Computed values

Y on Ni's site in MnP-type NiSi in Pnma was studied in RPBE (remark: not checked against measurements), where its algebraically smallest eigenvalue of P$_{ij}$, the elastic dipole tensor (positive if the crystal expands) equals 11.7 eV, its middle principal value of the elastic dipole tensor P$_{ij}$ (positive = expands the crystal) equals 21.5 eV and its largest principal value of the elastic dipole tensor (positive for lattice expansion) equals 32.3 eV.
Ru at an interstitial site in m-HfO$_{2}$ (ground-state configuration along the migration path) was studied in DFT-PBEsol (remark: the supercell may bias an open shell's anisotropy; not checked against measurements), where its min eig(P$_{ij}$), elastic dipole tensor, q = +1, E$_{F}$ − E$_{VBM}$ = 0 (positive for expansion) equals 3.3 eV, its second-largest principal value of the elastic dipole tensor P$_{ij}$ at q = +1 with the Fermi level at the valence band edge (positive sign for expansion) equals 9.8 eV and its P$_{max}$(q = +1, E$_{F}$ = E$_{VBM}$), largest eigenvalue of the elastic dipole tensor (positive = expansion) equals 16.1 eV.
Within DFT-r2SCAN, Ga on Si's site next to N on Si's site in diamond cubic Si in Fd-3m (in its lowest form at each charge) is found to have an algebraically smallest eigenvalue of P$_{ij}$, the elastic dipole tensor, in the 0 charge state (positive if the crystal expands) of -13.2 eV, a second-largest principal component of the elastic dipole tensor for charge state 0 (positive if the defect expands the lattice) of -13.2 eV and a largest principal value of the elastic dipole tensor in charge state 0 (positive for lattice expansion) of -6.0 eV.
Within DD-r2SCAN, a Be-on-Si substitution in 4H-SiC in No. 186 (most favourable atomic arrangement for each defect charge) (remark: not checked against measurements) is found to have a min eig(P$_{ij}$), elastic dipole tensor, q = -1, E$_{F}$ − E$_{VBM}$ = 0 (positive for expansion) of -2.4 eV, a second-largest principal value of the elastic dipole tensor P$_{ij}$ at q = -1 with the Fermi level at the valence band edge (positive sign for expansion) of -0.4 eV and a P$_{max}$(q = -1, E$_{F}$ = E$_{VBM}$), largest eigenvalue of the elastic dipole tensor (positive = expansion) of 3.6 eV.
An Ir-on-Zr substitution in monoclinic ZrO$_{2}$ in No. 14 (most favourable atomic arrangement for each defect charge) was studied in DD-r2SCAN (remark: the spin is unsure; the supercell may bias an open shell's anisotropy; not checked against measurements), where its min eig(P$_{ij}$), elastic dipole tensor, q = +1, E$_{F}$ − E$_{VBM}$ = 0 (positive for expansion) equals -11.8 eV, its second-largest principal value of the elastic dipole tensor P$_{ij}$ at q = +1 with the Fermi level at the valence band edge (positive sign for expansion) equals -2.0 eV and its P$_{max}$(q = +1, E$_{F}$ = E$_{VBM}$), largest eigenvalue of the elastic dipole tensor (positive = expansion) equals 5.4 eV.
The O–Hf complex (O$_\text{N}$–Hf$_\text{Al}$) in 2H-AlN (most favourable atomic arrangement for each defect charge) was studied in DFT-r2SCAN (remark: not checked against measurements), where its algebraically smallest eigenvalue of P$_{ij}$, the elastic dipole tensor, in the 0 charge state (positive if the crystal expands) equals 8.4 eV, its second-largest principal component of the elastic dipole tensor for charge state 0 (positive if the defect expands the lattice) equals 15.4 eV and its largest principal value of the elastic dipole tensor in charge state 0 (positive for lattice expansion) equals 23.4 eV.
Na at an interstitial site in β-Ga$_{2}$O$_{3}$ (ground-state configuration along the migration path) was studied in DFT-PBEsol (remark: not checked against measurements), where its min eig(P$_{ij}$), elastic dipole tensor, q = +1, E$_{F}$ − E$_{VBM}$ = 0 (positive for expansion) equals 3.4 eV, its second-largest principal value of the elastic dipole tensor P$_{ij}$ at q = +1 with the Fermi level at the valence band edge (positive sign for expansion) equals 12.5 eV and its P$_{max}$(q = +1, E$_{F}$ = E$_{VBM}$), largest eigenvalue of the elastic dipole tensor (positive = expansion) equals 17.4 eV.
F on O's site next to interstitial F in bixbyite In2O3 in Ia-3 (in its lowest form at each charge) was studied in DFT-HSE06 (remark: not checked against measurements), where its algebraically smallest eigenvalue of P$_{ij}$, the elastic dipole tensor, in the 0 charge state (positive if the crystal expands) equals 4.0 eV, its second-largest principal component of the elastic dipole tensor for charge state 0 (positive if the defect expands the lattice) equals 9.5 eV and its largest principal value of the elastic dipole tensor in charge state 0 (positive for lattice expansion) equals 10.5 eV.
H at an interstitial site in wurtzite GaN in No. 186 (most favourable atomic arrangement for each defect charge) was studied in DFT-HSE06 (remark: not checked against measurements), where its min eig(P$_{ij}$), elastic dipole tensor, q = +1, E$_{F}$ − E$_{VBM}$ = 0 (positive for expansion) equals 8.1 eV, its second-largest principal value of the elastic dipole tensor P$_{ij}$ at q = +1 with the Fermi level at the valence band edge (positive sign for expansion) equals 8.1 eV and its P$_{max}$(q = +1, E$_{F}$ = E$_{VBM}$), largest eigenvalue of the elastic dipole tensor (positive = expansion) equals 9.9 eV.
Within DFT-HSE06, the vacancy–F complex (V$_\text{Mg}$–F$_\text{O}$) in periclase (MgO) (most favourable atomic arrangement for each defect charge) (remark: not checked against measurements) is found to have a min eig(P$_{ij}$), elastic dipole tensor, q = -1, E$_{F}$ − E$_{VBM}$ = 0 (positive for expansion) of 1.3 eV, a second-largest principal value of the elastic dipole tensor P$_{ij}$ at q = -1 with the Fermi level at the valence band edge (positive sign for expansion) of 3.6 eV and a P$_{max}$(q = -1, E$_{F}$ = E$_{VBM}$), largest eigenvalue of the elastic dipole tensor (positive = expansion) of 3.6 eV.
The H–F complex (H$_\text{i}$–F$_\text{O}$) in cubic Y$_{2}$O$_{3}$ (most favourable atomic arrangement for each defect charge) was studied in DD-r2SCAN (remark: the supercell may bias an open shell's anisotropy; not checked against measurements), where its min eig(P$_{ij}$), elastic dipole tensor, q = -1, E$_{F}$ − E$_{VBM}$ = 0 (positive for expansion) equals 3.7 eV, its second-largest principal value of the elastic dipole tensor P$_{ij}$ at q = -1 with the Fermi level at the valence band edge (positive sign for expansion) equals 6.5 eV and its P$_{max}$(q = -1, E$_{F}$ = E$_{VBM}$), largest eigenvalue of the elastic dipole tensor (positive = expansion) equals 7.4 eV.
Pt on Co's site in B20 CoSi in P213 was studied in DFT-r2SCAN (remark: a doubtful electronic state; not checked against measurements), where its algebraically smallest eigenvalue of P$_{ij}$, the elastic dipole tensor (positive if the crystal expands) equals 10.5 eV, its middle principal value of the elastic dipole tensor P$_{ij}$ (positive = expands the crystal) equals 10.5 eV and its largest principal value of the elastic dipole tensor (positive for lattice expansion) equals 12.6 eV.